Calculated properties

According to r2SCAN+rVV10 shifted to the HSE06 gap, Ba3Al2Bi4 (space group C2/c) has a refractive index at 589 nm (at 3° from a) of 3.81, a refractive index at 589 nm (along b) of 4.12 and a refractive index at 589 nm (nearly perpendicular to the ab plane) of 4.28.

According to r2SCAN+rVV10 shifted to the HSE06 gap, CsK<sub>2</sub>CuS<sub>2</sub> (cesium potassium copper sulfide) (space group Pnnm) has a refractive index at 589 nm (along a) of 2.08, a refractive index at 589 nm (along b) of 1.96 and a refractive index at 589 nm (along c) of 1.91.

According to r2SCAN+rVV10 shifted to the HSE06 gap, Na<sub>2</sub>Al<sub>2</sub>Sb<sub>3</sub> (sodium aluminum antimonide) (space group P2<sub>1</sub>/c) has a refractive index at 589 nm (along c) of 3.56, a refractive index at 589 nm (along a) of 3.98 and a refractive index at 589 nm (along b) of 4.13.

At the r2SCAN+rVV10 shifted to the HSE06 gap level, C<sub>11</sub>H<sub>15</sub>NO (space group P-1) shows a refractive index at 589 nm (at 49° from a) of 1.56, a refractive index at 589 nm (at 21° from b) of 1.73 and a refractive index at 589 nm (at 39° from c) of 1.82.